Calculated properties

At the DFT (HSE06) level, NiMn(CO<sub>3</sub>)<sub>2</sub> (space group No. 148) (start: HSE06) shows a band gap of the HSE06 run from which G0W0 starts of 4.56 eV.

According to DFT (HSE06), rutile manganese(II) fluoride (start: HSE06) has a band gap of the HSE06 run from which G0W0 starts of 4.77 eV.